DFT results

(CH3Cl)2(Cl2) in P-1; rev-vdW-DF2; formation energy per atom: -0.26 eV atom⁻¹
FePO4 in P-1; r2SCAN+U; formation energy per atom: -1.96 eV atom⁻¹ [measured: FePO4 (heterosite, Pnma): formation enthalpy -299.6 kcal/mol]
YMn3O5 in R3m, No. 160; r2SCAN; formation energy per atom: -2.51 eV atom⁻¹
Sr5PtC2S2 in Pmmm, No. 47; r2SCAN; formation energy per atom: -0.98 eV atom⁻¹
Sr3La2As4 in Cmcm, No. 63; r2SCAN; formation energy per atom: -1.44 eV atom⁻¹
InSi in P-1, No. 2; r2SCAN; formation energy per atom: 0.04 eV atom⁻¹
Y2Sc3Ni3 in R3m, No. 160; r2SCAN; formation energy per atom: -0.25 eV atom⁻¹
Sr7Fe2Al2Ti4As2O17 in I4/mmm; r2SCAN; formation energy per atom: -2.98 eV atom⁻¹
Ti2P in Pnma, No. 62; r2SCAN; formation energy per atom: -1.17 eV atom⁻¹
bct5 Si in I4/mmm, no spin; r2SCAN; formation energy per atom: 0.37 eV atom⁻¹
SnTa2O6 in C2/c, No. 15; r2SCAN; formation energy per atom: -2.75 eV atom⁻¹
Na2UO4 in Fd-3m; r2SCANh; formation energy per atom: -2.46 eV atom⁻¹ [measured: Na2UO4 (α, Pbam): formation enthalpy -1892.4 kJ/mol, or -2.8019 eV/atom (298.15 K, solution calorimetry)]